Simulation summary

crystal & symmetry & case & method & remark & result \\
\hline
tetragonal Na3TlSe & P4/nmm & no spin & r2SCAN+rVV10 & - & mass per unit volume 4.44 g/cc; atomisation energy per atom 2.43 eV/atom; electronic DOS g(E_F) 0.312 per eV per atom \\
rhombohedral Sn3AsBr3 & R3m & - & r2SCAN+rVV10 & - & mass per unit volume 5.00 g/cc; energy above the convex hull of competing phases 131 meV per atom; atomisation energy per atom 2.99 eV/atom \\
cubic Ca3SbP & Pm-3m & - & r2SCAN+rVV10 with independent particles and HSE06's gap & - & ion-clamped dielectric constant within the independent-particle approximation (IPA) 9.69; spread in the absorption edge across light polarizations 0.00 eV; α(589 nm) 20.75 per μm \\
tetragonal ZnAl2SiP4 & P-42m & - & r2SCAN+rVV10 & without LO-TO splitting & maximum zone-center phonon frequency (no LO-TO splitting) 472 cm-1 \\